Simulation summary

According to DFT-PBEsol, the band of the C-H stretch of CH3 bonded to N (the highest in wavenumber of 3 such; one mode per cell) at the reacting site after the step SiMe3(NMe2) → SiMe3* + NMe2* on bare (0001) surface of α-Al<sub>2</sub>O<sub>3</sub> (1.4 nm² cell) (remark: not checked against measurements; the product may have lower forms) has an IR intensity per cell with the field normal to the surface of 7.2 km/mol. According to ωB97M-V/SMD//B3LYP-D4, aqueous-phase scission of the aluminum–oxygen bond in Al(OH)<sub>2</sub>(H<sub>2</sub>O)-OAl(OH)<sub>2</sub>(H<sub>2</sub>O) (a molecular model for Al<sub>2</sub>O<sub>3</sub>) by H<sub>2</sub>SO<sub>4</sub> (3 further explicit waters, etchant at 1 mol/L, its parts already together, a path on which the metal first binds the new group) (remark: this method missed its lab check; includes the metal's uptake of water; the metal may hold too few waters; forms with a further bridge, which can be much lower, were left out) has a Gibbs free energy of association of the separated reactants into the reactant complex at 25 °C of -31.2 kJ mol⁻¹, a ΔG of the intermediate vs. separated reactants (bond intact, new ligand other than H2O on the metal, 25 °C) of -103.0 kJ mol⁻¹, a Gibbs free energy of TS2 (Al–O bond cleavage with 2 H transfers) relative to the separated reactants at 25 °C of -33.9 kJ mol⁻¹ and a Gibbs free energy change from the separated reactants to the product complex at 25 °C of -52.3 kJ mol⁻¹. At the PBEsol on r2SCAN+rVV10 geometries level, a freestanding (001)-oriented HfO<sub>2</sub> thin film 6 cation layers thick, cut from the ferroelectric orthorhombic Pca2_1 phase (polar axis c, with 2 HCl taken up on each face per 26 Å² cell, faces named by its polarization as cut) (remark: not checked against measurements) shows a bulk energy difference ΔE, parent phase minus monoclinic (P21/c) phase of 60.0 meV per cation. At the DFT-r2SCAN level, a Zn atom (bonded to 5 O; 3.31 Å from the defect) at an O vacancy holding one H (charge +1; as H on metal; the missing O was bonded to 2 Ga and 1 Zn; nearest metals Ga at 1.9 Å, Zn at 2.4 Å, Ga at 2.9 Å, Ga at 3.0 Å and In at 3.5 Å) in amorphous InGaZnO<sub>4</sub> (remark: not checked against measurements; a learned potential made the glass; without the cell's charged background, about 0.2 eV higher per unit of positive charge; with the core hole its sign may differ) shows an initial-state Zn 1s binding energy relative to the average for zinc in the defect-free film of -0.39 eV and an initial-state zinc 1s core-electron binding energy minus that of the same atom without the defect of -0.04 eV. At the DFT-r2SCAN level, the symmetrical tilt grain boundary (11-27)[1-100] in hcp rhenium (remark: not checked against measurements) shows an energy per unit area to cleave the defect-free crystal along the boundary planes of 7.09 J m-2. According to rev-vdW-DF2, NH* on Ni(111) (remark: this method missed its lab check) has a formation energy with NH<sub>3</sub>(g) and H<sub>2</sub>(g) as reference states of -0.25 eV. According to DD-PBE0 on HSE06 geometries, a vanadium interstitial in diamond cubic silicon (space group Fd-3m) (charge +1, spin 2, about D2d symmetry, nucleus: Si with 4 Si at 2.33 to 2.41 Å and 1 V at 2.48 Å, 2.48 Å from the atom with the most spin, mean of 4 alike) (remark: the ground state is unsure; the isotropic part lacks core polarization) has an isotropic hyperfine constant a(²⁹Si) of 8.11 MHz and an axial component b of the ²⁹Si hyperfine tensor (A∥ = a + 2b) of -1.76 MHz. At the HSE06 on r2SCAN+rVV10 geometries level, a self-standing TiO<sub>2</sub>(100) film of 6 cationic layers derived from the bulk brookite structure (indexed on a 9.2 × 5.4 × 5.1 Å cell, with 4 H2O taken up on each face per 28 Å² cell) (remark: not checked against measurements; some molecules are loosely bound and turn easily; sensitive to the arrangement of H; the k-mesh can miss a band edge) shows an electron affinity E<sub>vac</sub> − E<sub>C</sub> (bulk E<sub>C</sub>, avg. of both faces) of 3.52 eV. At the a collision-limit estimate on PBE0-D3(BJ) level, the gas-phase reaction As(NMe2)2 → As(NMe2) + NMe2 (remark: not checked against measurements; a ground state's spin is unsure) shows a log10 of an upper bound on the high-pressure rate constant in s⁻¹ at 200 °C of -6.5, a log10 of an upper bound on the high-pressure rate constant in s⁻¹ at 300 °C of -2.1 and a log10 of an upper bound on the high-pressure rate constant in s⁻¹ at 400 °C of 1.0. According to r2SCAN+rVV10, the etch step *Zn + *OH + HBr(g) → *Zn-Br + H2O(g) (HBr turning OH into H2O) on hydroxylated wurtzite ZnO(0001), with 5.6 bridging OH per nm² (1.08 nm² cell) (remark: the polar slab has an unscreened field) has a slab valence band maximum (VBM) including surface states, relative to vacuum, before reaction of -4.23 eV, a vacuum-referenced lowest unoccupied eigenvalue of the slab prior to the step of -2.70 eV, a vacuum-aligned highest occupied level of the product slab, free of gaseous products of -5.23 eV and a position of the slab's lowest empty electronic level after the step and loss of any gaseous product (vacuum level set to zero) of -3.63 eV. According to ωB97M-V//PBE0-D3(BJ), the gas-phase reaction ZrCp2Me2 → ZrCp2Me + Me (remark: not checked against measurements) has a reaction enthalpy for bond cleavage at 298 K of 261.9 kJ mol⁻¹, a reaction free energy at 298 K and 1 bar of 209 kJ mol⁻¹, a reaction free energy at 500 K and 1 bar of 174 kJ mol⁻¹ and a reaction free energy at 700 K and 1 bar of 140 kJ mol⁻¹. At the harmonic transition-state theory on rev-vdW-DF2 level, RuO<sub>2</sub>(ads) → RuO(ads) + O(ads) on Ru(0001) at a C precoverage of 3.9 nm⁻² (1.02 nm² cell) (remark: this method missed its lab check on clean surfaces' barriers; the search may have missed a lower arrangement of the layer) shows a log10 of the forward rate constant in s⁻¹ at 200 °C of 9.2, a log10 of the forward rate constant in s⁻¹ at 300 °C of 9.9 and a log10 of the forward rate constant in s⁻¹ at 400 °C of 10.4.